Calculated properties

Within DFT-r2SCAN, the calcium tantalum sulfide CaTa3S6 (space group P6_3/mcm, hexagonal) is found to have an elastic constant (C11) of 185 GPa, an elastic constant (C12) of 48.8 GPa, an elastic constant (C13) of 28.1 GPa, an elastic constant (C33) of 104 GPa and an elastic constant (C44) of 29.9 GPa. Within r²SCAN+rVV10, C11H12N4S2 (space group P-1, triclinic) is found to have an electron density of states mass of 4.2 m_e, an effective density of conduction states at 300 K of 2.2e+20 per cm³, a distance to the next conduction band of 0.36 eV, a hole mass of 3.0 m_e, a hole density of states mass of 5.1 m_e and an effective density of valence states at 300 K of 2.9e+20 per cm³. Within DFT-r2SCAN, the sodium gallium aluminum sulfide Na2GaAlS4 (space group I-4, tetragonal) is found to have a nearest neighbours (Al–S) of 2.26 Å, a nearest neighbours (Ga–S) of 2.28 Å and a nearest neighbours (Na–S) of 2.77 Å. Within DFT-r2SCAN, Sc4CoIn3 intermetallic (space group P4/mmm, tetragonal) is found to have a states at the Fermi level per eV per atom of its element (Sc 3d) of 0.52, a states at the Fermi level per eV per atom of its element (Co 3d) of 0.13, a states at the Fermi level per eV per atom of its element (In 5s) of 0.023 and a states at the Fermi level per eV per atom of its element (In 5p) of 0.19. the lanthanum zinc silicide La5ZnSi2 (space group I4/mcm, tetragonal) was studied in DFT-r2SCAN, where its volume equals 28.9 Å³/atom. V3Ru (space group Immm) was studied in DFT-r2SCAN, where its mean Bader basin volume (V) equals 11.2 Å³ and its mean Bader basin volume (Ru) equals 19.0 Å³. Within DFT-HSE06, VAcAsO6 (space group P312, trigonal) is found to have a sizes of the largest moments within atomic spheres (V) of 0.80 μB. BaCrS3 (space group Pnma) was studied in DFT-r2SCAN, where its nearest neighbours (Cr–S) equals 2.23 Å and its nearest neighbours (Ba–S) equals 3.22 Å. Within DFT-r2SCAN, Sb2OSe2 (space group Cmc2_1, orthorhombic) is found to have a calculated least direct gap with spin-orbit coupling of 0.67 eV. the manganese rhodium gallium germanide Mn2Rh4GaGe (space group R-3m, rhombohedral) was studied in DFT-r2SCAN, where its plasma frequency equals 4.20 eV, its rms Fermi velocity equals 8.32 ×10⁵ m/s, its resistivity times mean free path equals 23.5 ×10⁻¹⁶ Ω m², its lowest plasma frequency equals 4.17 eV, its highest plasma frequency equals 4.21 eV and its resistivity times mean free path along best axis equals 23.2 ×10⁻¹⁶ Ω m². Within DFT-r2SCAN, the silver indium fluoride AgIn2F7 (space group R-3m, rhombohedral) is found to have a calculated band gap of 1.27 eV. Within DFT-r2SCAN, La2Ag6Al9 intermetallic (space group P6/mmm, hexagonal) is found to have a resistivity times mean free path along worst axis of 27.0 ×10⁻¹⁶ Ω m². Ca2Zn2Sn intermetallic (space group Cmmm, orthorhombic) was studied in DFT-r2SCAN, where its width of hyperbolic range equals 0.00 eV and its mean interband ε2 from 800 to 2500 nm equals 21. MgRh2Zn intermetallic (space group Fm-3m, cubic) was studied in DFT-r2SCAN, where its mean Bader basin volume (Mg) equals 4.9 Å³, its mean Bader basin volume (Rh) equals 19.6 Å³ and its mean Bader basin volume (Zn) equals 11.6 Å³. Within DFT-r2SCAN, the hafnium zirconium gallium carbide Hf2Zr4Ga3C3 (space group C2/c, monoclinic) is found to have a band centre from the Fermi level (filled shells, Ga 4p) of -1.92 eV, an electrons per atom (filled shells, C 2p) of 3.3 and a band centre from the Fermi level (filled shells, C 2p) of -3.20 eV. Within r²SCAN+rVV10, Ba2InSbAs (space group P21/m) is found to have a states at the Fermi level per eV per atom of its element (Ba 5d) of 0.35, a states at the Fermi level per eV per atom of its element (In 5s) of 0.20, a states at the Fermi level per eV per atom of its element (In 5p) of 0.56, a states at the Fermi level per eV per atom of its element (Sb 5s) of 0.014, a states at the Fermi level per eV per atom of its element (Sb 5p) of 0.62 and a states at the Fermi level per eV per atom of its element (As 4s) of 0.006.